DFT results

Within hybrid DFT (HSE06), half-Heusler ZrNiGe (+3% biaxial strain in (001), no Poisson relaxation) is found to have a calculated minimum direct band gap of 1.336 eV, an E(ε) − E(0) of 30.67 meV atom⁻¹ and a mean biaxial stress (tension positive) of 9.257 GPa. rhombohedral As1 Au1 Ge1 [R3m] (same cell size and shape as AuSiAs) was studied in hybrid DFT (HSE06), where its calculated minimum direct band gap equals 1.988 eV. α-HgS (+1.5% shear, axes [0001] and [1-100]) was studied in HISS, where its calculated minimum direct band gap equals 3.017 eV. When unstrained HgS (hexagonal, P3121) is measured, the band gap is 2.0 eV (300 K). Within HSE12s, SrAg2Se2 [P-3m1] (on the lattice of SrAg2S2) is found to have a calculated minimum direct band gap of 1.780 eV.